crystal & case & method & remark & log10 of the uptake rate on RuO2(110) over that on SiO2 (150 °C) & log10 of the uptake rate on RuO2(110) over that on SiO2 (250 °C) & log10 of the uptake rate on RuO2(110) over that on SiO2 (350 °C) \\
\hline
bare RuO$_2$(110) surface versus an amorphous SiO$_2$ surface with 4.1 OH per nm² & initial uptake of HfCl4 with no inhibitor, precursor at 10 Pa & transition-state theory on r2SCAN+rVV10 (no better than guessing on published processes) & this method missed its lab check on sticking probabilities; first steps on ideal surfaces, not a film's selectivity; one patch of a glass that a learned potential made; the slab has a lower form; this approach missed its lab check on selectivity; uptake on RuO2(110) may be too high & 0.0 & 0.0 & 0.0 \\